Simulation summary

Compound & Space group & Theory & Result \\
\hline
Ba2AsBr & R-3m & r2SCAN+rVV10, under hydrostatic pressure & bulk modulus from hydrostatic compression 29 GPa \\
cubic Cs$_2$ZrF$_6$ & Fm-3m & r2SCAN, under hydrostatic pressure & bulk modulus from hydrostatic compression 15 GPa \\
orthorhombic Sr$_2$PdO$_3$ & Immm & r2SCAN & bulk modulus from hydrostatic compression 105 GPa; highest Γ-point phonon frequency without LO–TO splitting 624 1/cm \\
hexagonal LuNbN$_2$ & P6$_3$/mmc & r2SCAN+rVV10, under hydrostatic pressure & bulk modulus from hydrostatic compression 266 GPa \\
half-Heusler TiCoAs & F-43m & r2SCAN, under hydrostatic pressure & bulk modulus from hydrostatic compression 177 GPa \\
rhombohedral WTeO$_6$ & R-3 & r2SCAN, under hydrostatic pressure & bulk modulus from hydrostatic compression 71 GPa \\
tetragonal Li$_2$TlAlS$_4$ & I-42m & r2SCAN+rVV10, under hydrostatic pressure & bulk modulus from hydrostatic compression 47 GPa \\
Rb2ZrS3 & Cmcm & r2SCAN+rVV10, under hydrostatic pressure & bulk modulus from hydrostatic compression 26 GPa \\